Ga0.8125In0.1875As/Al0.0625Ga0.9375As0.75Sb0.25 on GaAs(001) by HSE06 + SOC -> electron barrier from the first layer into the second 0.268 eV, hole barrier from the first layer into the second -0.277 eV, calculated first layer's gap 1.03 eV, calculated second layer's gap 1.03 eV
chalcopyrite BeSiAs2 by a fit to the RPA's screening (on r2SCAN's bands) -> inverse range of the screening 1.24 Å⁻¹
1L-WSi2N4/1L-CdI2 by HSE06 with r2SCAN's spin-orbit shift -> calculated lower sheet's gap 3.12 eV, calculated upper sheet's gap 2.73 eV
trigonal Ag2F(10-10) on top of cubic GeTe(100) by r2SCAN+rVV10 with HSE06 band edges (remark: this method failed a lab check: a barrier's change between two metals on one substrate) -> electron barrier 0.504 eV, hole barrier -0.222 eV
tetragonal Sn(100)/tetragonal CdZnTe2(100) [zincblende (110)] stack by r2SCAN+rVV10 (remark: this method failed a lab check: work of separation) -> work of separation 0.420 J/m²
orthorhombic PdSe2(001)/perovskite LaLuO3(100) stack by r2SCAN+rVV10 -> work of separation 0.508 J/m², shortest distance across 2.34 Å, interface dipole 0.490 eV
body-centered tetragonal In(101)/α-Al(111) stack, coincidence cell 3 by r2SCAN+rVV10 -> work of separation 1.23 J/m², shortest distance across 2.81 Å, contact potential -0.199 eV
β-Ba2TiO4(010)/hexagonal ZnO(10-10) by r2SCAN+rVV10 with HSE06 band edges -> valence offset (film less substrate) 0.239 eV, conduction offset (film less substrate) 3.48 eV
Ag(001) on top of Sn-terminated Ti2SnC(0001) (211 MAX type) by r2SCAN+rVV10 -> work of separation 1.98 J/m², work of adhesion (at most twice the metal's surface energy) 1.98 J/m², contact angle 58.0 degrees, spacing 2.42 Å
rutile RuO2(110)/orthorhombic Ag3AsS4(010) stack by r2SCAN+rVV10 -> shortest distance across 2.24 Å, interface dipole 0.286 eV
In0.1875Al0.625Ga0.1875As/Al0.875Ga0.125As0.8125P0.1875 on GaAs(001) by HSE06 + SOC -> electron barrier from the first layer into the second -0.173 eV, hole barrier from the first layer into the second 0.290 eV, calculated first layer's gap 1.83 eV, calculated second layer's gap 1.95 eV
cementite-type Cr3C(010)/monoclinic Ba3As14(011) stack by r2SCAN+rVV10 -> shortest distance across 2.36 Å, interface dipole 0.395 eV